DFT results

aqueous [Ba(H2O)9]²⁺, capped square antiprismatic, singlet; ωB97M-V/SMD//B3LYP-D4 with 12 explicit outer waters; mean sum of IAO partial charges on the outer water molecules: 0.43 e
gas-phase dissociative ionization e⁻ + AlMe2Et → AlMeEt + CH3⁺ + 2 e⁻; ωB97M-V//ωB97X-D3(BJ) (remark: not checked against measurements); 0 K thermochemical threshold energy: 13.35 eV
Hf0.5Zr0.5O2 (polar orthorhombic, Pca2_1) co-doped with Al on 3.12% and Y on 3.12% of cation sites, with charge-compensating vacancies on 1.56% of the O sublattice, σ = 0, single SQS configuration, Hf15Zr15AlYO63; r2SCAN+rVV10; average dynamical charge of Al, Born (transverse): 3.09 e; average dynamical charge of Hf, Born (transverse): 5.21 e; average dynamical charge of Zr, Born (transverse): 5.29 e; average dynamical charge of Y, Born (transverse): 3.99 e; average dynamical charge of O, Born (transverse): -2.61 e
dried amorphous SiO2 surface exposing strained Si sites (free OH density 1.4 nm⁻²), MoO2Cl2 adsorbed on a full inhibitor layer of butanethiol (bound by BuSH → C4H9S* + H*; 0.7 per nm²), in-plane cell area 1.45 nm²; r2SCAN+rVV10 (remark: one patch of a glass that a learned potential made; the slab has a lower form); closest O···H contact, O of the molecule to H of an inhibitor: 2.19 Å; height of the precursor Mo atom above the topmost heavy atom of the undisturbed layer: 0.1 Å; net Bader charge on the adsorbed molecule: -0.03 e